Computed values

Crystal, Space group, Case, Functional, Remark, Result, experimental value
YFe2BSi, I4mm, "(100) face, slab thickness = 7.4 Å", r2SCAN, -, work function 3.80 eV, -
Ti2Rh3, I4/mmm, "(001) face, slab thickness = 7.5 Å", PBEsol, -, surface energy σ 1.93 J m⁻², -
Sc3BC3, P4/mmm, "(110) surface, 9.3 Å film", r2SCAN, -, density of states within about 0.2 eV of the Fermi energy 0.157 states/eV per atom, -
In2Ga3P3S3, Pm, "neutral sulfur self-interstitial (S_i), 33-atom supercell, referenced to the pure elements", r²SCAN+D4, -, formation enthalpy 0.62 eV, -
ordered GaP0.2As0.6Sb0.2, Imm2, "(010) face, slab thickness = 6.1 Å", HSE03, -, IP 4.99 eV, -
Ca3Mg4La, P4/mmm, "neutral lanthanum on the magnesium site (La_Mg) (next to 4 Ca and 4 La), 32-atom supercell, referenced to the pure elements", r²SCAN+rVV10, -, formation enthalpy 0.28 eV, -
VRu2Si, P4/mmm, -, PBEsol, -, density of states within about 0.4 eV of the Fermi energy 1.033 states/eV per atom; spin polarization near EF 27.81 %; maximum local spin moment 0.481 μB, -
Zr3Ir2RhAl3, P-62m, "(10-10) face, slab thickness = 12.2 Å", HSE06, -, calculated Eg 0.00 eV, -
Cu8In, I4/mmm, -, r²SCAN+SOC, -, density of states within about 0.2 eV of the Fermi energy 0.305 states/eV per atom, -
SnZnS2, -, "indium substituting for zinc (In_Zn) in a sheet, substitution level 1/8", PBEsol, -, cell spin magnetic moment 1 μB; maximum local spin moment 0.132 μB, -
HfTaN, P4/nmm, "(100) face, slab thickness = 4.9 Å", r²SCAN+D3(BJ)+SOC, -, density of states within about 0.2 eV of the Fermi energy 0.619 states/eV per atom, -
cubic Hf3N4, I-43d, "copper substituting for hafnium (Cu_Hf), substitution level 1/12", LDA, doubtful: it includes the strain energy of another functional's geometry, ΔE_sub 8.14 eV, -
TlCdInBr6, P312, "(11-20) surface, 14.0 Å film", r²SCAN+SOC, -, IP 7.26 eV, -
CdSbI, P2_1/m, -, r²SCAN+D3(BJ), -, calculated Eg 0.42 eV, -
Nb6Mo, C2/m, "(100) face, slab thickness = 15.3 Å", SOGGA, doubtful: it includes the strain energy of another functional's geometry, surface energy σ 2.71 J m⁻², -
Sc5ZrSb6, C2/m, "neutral missing scandium atom (v_Sc) (site 2 of 3), periodic cell with 48 atoms", HSE06, -, density of states within about 0.4 eV of the Fermi energy 0.167 states/eV per atom, -
TaIr4Al5, P4/mmm, "(110) surface, 8.3 Å film", r2SCAN, -, density of states within about 0.2 eV of the Fermi energy 0.382 states/eV per atom, -
Ba5Ga2Al3Sn, P-6m2, "neutral gallium on the tin site (Ga_Sn), periodic cell with 44 atoms", r2SCAN, -, average outward relaxation of the first-neighbor shell around the defect -0.063 angstrom; greatest distance moved by any host atom 0.098 angstrom, -
Ta3Mo5, I4/mmm, -, HSE06, -, calculated Eg 0.00 eV, -
MgScZr2, P4mm, "(110) face, slab thickness = 6.7 Å", MVS, -, work function 3.50 eV, -
Y3AuZn2, P-3m1, "(11-20) face, slab thickness = 7.5 Å", r2SCAN, -, calculated Eg 0.00 eV, -
SnBiSbTe4, -, two-dimensional crystal, HSE06, -, calculated largest energy gap near the Fermi level 0.952 eV; calculated HOMO-LUMO gap 0.952 eV, -
Al2O3, C2/c, "(001) face, slab thickness = 11.6 Å", HSE06, -, calculated Eg 5.46 eV, bulk Al2O3 (phase not stated): band gap 8.8 eV (approximate)
Y2CoSi2, C2/m, "(010) surface, 8.2 Å film", PBEsol, -, density of states within about 0.2 eV of the Fermi energy 0.793 states/eV per atom; spin polarization near EF -0.72 %; maximum local spin moment 0.049 μB, -
MgTiAu4, P4/mmm, "(110) face, slab thickness = 9.6 Å", HSE12, -, calculated Eg 0.00 eV, -
Sc4O, Pm-3m, -, HSE03, -, density of states within about 0.4 eV of the Fermi energy 1.261 states/eV per atom, -
ordered W1.5Mo1.5Al, Pmm2, -, r2SCAN, -, density of states within about 0.4 eV of the Fermi energy 0.400 states/eV per atom, -
ScHf2Co4Si4, C2/m, "Nb substituting for Hf, 1 in 6", r2SCAN, -, "unit cell dimension a 7.449 angstrom; unit cell dimension b 12.47 angstrom; lattice parameter c 3.742 angstrom; doped-site bond distance d_avg, averaged over the 12 nearest neighbours 2.730 angstrom; ΔV/V (per-atom volumes) -0.673 %", -
TaAsO5, -, "(100) film, about 10 Å thick (on the ordered crystal's own axes), with S for the outermost O", HSE06, -, IP 6.95 eV, -
Cd2Hg4STe5, P3m1, "neutral missing tellurium atom (v_Te) (site 3 of 5), 36-atom supercell, referenced to the pure elements", HSE06, doubtful: it includes the strain energy of another functional's geometry, formation enthalpy 2.61 eV, -
CaSc4NiO8, R3m, -, vdW-DF-cx, -, maximum local spin moment 1.536 μB, -
Mg2AgF5, Cmcm, -, r2SCAN, -, volume per atom 12.4 Å³/atom, -